Calculated properties

monoclinic ZnCdMg2O4 [Cm]; DFT (PBE); Hill-averaged shear modulus GH 35.64 GPa; Hill-averaged Young's modulus 96.47 GPa; ν (Hill average) 0.353; isotropic aggregate VP 5.898 km/s; polycrystalline transverse sound velocity 2.808 km/s